Calculated properties

According to r2SCAN, Al1 Cd4 In1 Si2 Sr2 (space group C2) (fixed Sr2Zn4AlInSi2 cell) has a lowest optical phonon at the zone centre (negative if imaginary) of 58.97 cm⁻¹. According to rMS-RPBEl, Ga5 P1 Sb4 (space group R3m) (fixed In5PSb4 cell) has a density of states within about 0.2 eV of the Fermi level of 0.065 states/eV per atom. According to MACE-MPA-0 (machine-learned potential), La4Pt3O8 (space group I4/mmm) (remark: without LO-TO splitting) has a highest zone-center phonon of 445 cm⁻¹. According to HSE06, Ag2 Mg1 S4 Si1 (space group I-4) has a formation energy of -0.8 eV per atom. At the optB88-vdW level, ScWV4 (space group F-43m) shows a formation energy of 0.1 eV per atom. At the r2SCAN level, AlCu3 (space group Cmmm) (on the lattice of NiCu3) shows a phonon-limited resistivity at 300 K of 4 μΩ cm. At the r2SCAN level, La1 O6 Pb1 Sb1 (space group P312) (P = 5 GPa) shows a static dielectric constant of 15. At the r²SCAN+D3(BJ)-ATM level, In1 S3 Sb1 (space group Cmc21) shows a formation energy of -0.6 eV per atom.